Simulation summary

* In2O3 (amorphous), O vacancy (charge +2): DFT-r2SCAN (remark: not checked against measurements; a learned potential made the glass; without the cell's charged background, about 0.2 eV higher per unit of positive charge; with the core hole its sign may differ; some sites aren't minima in HSE06; some sites include a lasting rearrangement of the glass) initial-state O 1s core-level shift (CLS) in binding energy versus the same atoms in the pristine host, averaged first over O within a 4 Å radius of the defect and then over 16 defect sites 0.16 eV, initial-state ΔEB(O 1s) (mean for the defect's O neighbors within 4 Å, referenced to the same atoms in the defect-free cell, lowest of 16 sites) -0.02 eV, ΔBE(O 1s) (initial state, with defect minus without for the same atoms, mean over O at r ≤ 4 Å from the defect, max over 16 sites) 0.37 eV
* In-Ga-Zn oxide (amorphous, 4:2:3 metal atomic ratio), O atom (bonded to 2 Ga and 1 Zn; 3.23 Å from the defect) at an O vacancy holding one H (charge +1; as H on metal; the missing O was bonded to 1 In, 1 Ga and 1 Zn; nearest metals Ga at 1.9 Å, Zn at 2.3 Å, In at 2.6 Å, Zn at 3.0 Å and In at 3.5 Å): DFT-r2SCAN (remark: not checked against measurements; a learned potential made the glass; without the cell's charged background, about 0.2 eV higher per unit of positive charge; with the core hole its sign may differ) O 1s binding energy shift in the initial-state approximation, relative to the O mean in the pristine film 0.16 eV, initial-state chemical shift of the O 1s XPS binding energy from the same atom's defect-free value 0.11 eV